Calculated properties

(10-11) CaMg2Ni9 surface (space group R-3m, No. 166), Ni-terminated, with Mg beneath; DFT (r2SCAN); work function 3.94 eV
(10-11) Mg3Ir surface (space group P63cm, No. 185), MgIr-terminated, with 2 Mg beneath; DFT (r2SCAN); work function 3.74 eV
Ta3As (space group C2/c), (20-1) surface, ending in Ta over As; DFT (r2SCAN); work function 3.72 eV
(101) PtNb8S20 surface (space group C2/m, No. 12), S-terminated, with 3 S beneath; r²SCAN+rVV10; work function 5.54 eV
(110) Ti6Co16Si7 surface (space group Fm-3m, No. 225), Ti2Co8Si3-terminated, with 2 Co beneath; DFT (r2SCAN); work function 4.54 eV
CaZnSn (space group P63mc), (10-12) surface, ending in Sn over Zn and 2 Ca; DFT (r2SCAN); work function 3.88 eV
(01-1) AgPdF6 surface (space group P-1, No. 2), F-terminated, with F and F beneath; DFT (r2SCAN); work function 8.64 eV
(001) NbMo7 surface (space group P4/mmm, No. 123), terminated by 2 Mo, with 2 Mo and 2 Mo beneath; DFT (r2SCAN); work function 3.77 eV
Ba2YbCu3O7 (space group Pmmm), (011) surface, ending in half a plane of O over O and Cu; DFT (r2SCAN); work function 4.32 eV
(0001) Gd2CBr surface (space group P63/mmc, No. 194), terminated by half a layer of Br, with Gd beneath; DFT (r2SCAN); work function 3.97 eV
(10-11) ScAl3 surface (space group P63/mmc, No. 194), terminated by half a layer of Al, with half a layer of Sc and ScAl3 beneath; DFT (r2SCAN); work function 3.97 eV
(010) Sc6Se2S surface (space group P21/c, No. 14), terminated by half a layer of Sc, with S beneath; DFT (r2SCAN); work function 3.34 eV
(100) Mg4Rh7P6 surface (space group Im-3m, No. 229), Mg4Rh2-terminated, with P beneath; DFT (r2SCAN); work function 4.16 eV
(311) C15 TaV2 surface, terminated by half a layer of V, with Ta beneath; DFT (r2SCAN); work function 4.05 eV
(010) Pu3Co surface (space group Cmcm, No. 63), Pu-terminated, with 2 Pu beneath; DFT (r2SCAN); work function 2.91 eV
(10-11) TmFe4B surface (space group P6/mmm, No. 191), Tm-terminated, with Fe beneath; DFT (r2SCAN); work function 3.25 eV